Computed values

formula	space group	system	method	result
Zr4HfAlN6	C2/m	-0.5% biaxial strain in the (001) plane	r2SCAN+SOC	DOS within ~0.4 eV of EF 0.255 states/eV per atom
Mn2FePt9	No. 164	-	LDA	DOS within ~0.4 eV of EF 0.863 states/eV per atom; electron spin polarization in an energy window around EF 3.51 %; highest spin magnetic moment among all atomic sites 3.807 μB
Tl2SbBi	P-4m2	-	HSE06	DOS within ~0.4 eV of EF 0.137 states/eV per atom
GaAl5N5Sb	No. 156	+2.25% biaxial strain parallel to (0001), zero out-of-plane strain	rev-vdW-DF2	DOS within ~0.4 eV of EF 0.106 states/eV per atom; average in-plane stress (σxx + σyy)/2 (tensile > 0) 7.364 GPa